DFT results

elementary step cyclo[C(CH2)CCCCHCH]* → cyclo[C(CH)CCCCHCH]* + H* on the Ru(10-15) surface | harmonic transition-state theory on optB88-vdW//rev-vdW-DF2 (remark: the same calculation in rev-vdW-DF2 missed its lab check on barriers) | log10 of the forward rate constant in s⁻¹ at 200 °C: 6.1 | log10 of the forward rate constant in s⁻¹ at 300 °C: 7.3 | log10 of the forward rate constant in s⁻¹ at 400 °C: 8.2 | log10 of the reverse rate coefficient in s⁻¹ per surface site at 300 °C, for unit coverages of the reacting species: 7.5
*CH2NH → *CH2N + *H over Mo(111) | harmonic transition-state theory on RPBE//rev-vdW-DF2 | log10 of the forward rate constant in s⁻¹ at 200 °C: 2.9 | log10 of the forward rate constant in s⁻¹ at 300 °C: 4.7 | log10 of the forward rate constant in s⁻¹ at 400 °C: 5.9 | log10 of the reverse rate coefficient in s⁻¹ per surface site at 300 °C, for unit coverages of the reacting species: 1.9 | log10 of the reactive sticking coefficient at 300 °C: 0.0
reaction Ti(C6H6)2* → Ti(cyclo[CCHCHCHCHCH])(C6H6)* + H* on Si-terminated C54-TiSi2(111) precovered with 15.4 Si per nm², cell cross-section 1.82 nm^2 | harmonic transition-state theory on optB88-vdW//rev-vdW-DF2 (remark: the same calculation in rev-vdW-DF2 missed its lab check on clean surfaces' barriers; the surface itself rearranges; the barrier may be too high, as the path starts above the reactants' lowest state; the layer is metastable; the barrier may be too low, as DFT didn't follow the whole path) | log10 of the forward rate constant in s⁻¹ at 200 °C: 3.6 | log10 of the forward rate constant in s⁻¹ at 300 °C: 5.2 | log10 of the forward rate constant in s⁻¹ at 400 °C: 6.3
reaction Rh(C2H4)2(acac)* → Rh(C2H4)(acac)* + C2H4* on Rh(211), acac: acetylacetonate | harmonic transition-state theory on RPBE//rev-vdW-DF2 (remark: DFT didn't follow the whole path) | log10 of the forward rate constant in s⁻¹ at 200 °C: 10.0 | log10 of the forward rate constant in s⁻¹ at 300 °C: 10.7 | log10 of the forward rate constant in s⁻¹ at 400 °C: 11.1 | log10 of the reverse rate coefficient in s⁻¹ per surface site at 300 °C, for unit coverages of the reacting species: -3.2 | log10 of the reactive sticking coefficient at 300 °C: -8.4
dissociation step *SiH2CH3 → *CH3 + *SiH2 on the (100) facet of CoSi terminated by both Co and Si | harmonic transition-state theory on RPBE//rev-vdW-DF2 | log10 of the forward rate constant in s⁻¹ at 200 °C: 2.0 | log10 of the forward rate constant in s⁻¹ at 300 °C: 3.7 | log10 of the forward rate constant in s⁻¹ at 400 °C: 5.0 | log10 of the reverse rate coefficient in s⁻¹ per surface site at 300 °C, for unit coverages of the reacting species: 7.2
CCN* dissociation into CN* and C* on the Al-terminated Al3Ti(110) surface | harmonic transition-state theory on rev-vdW-DF2 (remark: this method missed its lab check on barriers; a much lower path may exist) | log10 of the forward rate constant in s⁻¹ at 200 °C: -7.0 | log10 of the forward rate constant in s⁻¹ at 300 °C: -3.5 | log10 of the forward rate constant in s⁻¹ at 400 °C: -1.0 | log10 of the reverse rate coefficient in s⁻¹ per surface site at 300 °C, for unit coverages of the reacting species: 6.8
cleavage of hydrogen from surface-bound CH3C(CH2)CH3, with CH3C(CH2)CH2 and H both staying adsorbed, on tetragonal MoSi2(112) terminated by silicon | harmonic transition-state theory on r²SCAN+rVV10//rev-vdW-DF2 (remark: the same calculation in rev-vdW-DF2 missed its lab check on barriers) | log10 of the forward rate constant in s⁻¹ at 200 °C: 6.5 | log10 of the forward rate constant in s⁻¹ at 300 °C: 7.8 | log10 of the forward rate constant in s⁻¹ at 400 °C: 8.7 | log10 of the reverse rate coefficient in s⁻¹ per surface site at 300 °C, for unit coverages of the reacting species: 5.2 | log10 of the reactive sticking coefficient at 300 °C: 0.0
dissociation step *SiH2CH3 → *CH3 + *SiH2 on the (111) facet of NiSi terminated by both Ni and Si | harmonic transition-state theory on r²SCAN+rVV10//rev-vdW-DF2 (remark: the same calculation in rev-vdW-DF2 missed its lab check on barriers) | log10 of the forward rate constant in s⁻¹ at 200 °C: 3.8 | log10 of the forward rate constant in s⁻¹ at 300 °C: 5.2 | log10 of the forward rate constant in s⁻¹ at 400 °C: 6.3 | log10 of the reverse rate coefficient in s⁻¹ per surface site at 300 °C, for unit coverages of the reacting species: 0.6